compound & system & method & remark & core-level Hf 4f7/2 binding energy (from the vacuum level of the adsorbate-free surface, calibrated to one measured line) [eV] \\
\hline
hydroxylated (-111) face of monoclinic-phase HfO2 bearing 2.3 terminal and 2.3 bridging OH groups per square nanometer & surface Hf atom (bonded to 6 O, and to N of the adsorbate; 1.9 Å below the adsorbate-free surface's top heavy atom) beside intact adsorbed aniline, surface coverage 0.76 nm⁻² & r²SCAN ΔSCF on r²SCAN+rVV10 geometries & its lab check passed, but had no case like this; its calibration, in a metal, may not carry over; less sure for a transition metal in a compound & 21.03 \\